Calculated properties

| Formula | Symmetry | Theory | Bulk modulus [GPa] |
|---|---|---|---|
| rhombohedral RuCo3GeSi3 | R3, no. 146 | PET-OMat-S (machine-learned potential) | 196 |
| monoclinic hafnium titanium nitride (HfTi5N6) | P2/m, no. 10 | GFN1-xTB (tight binding) | 224 |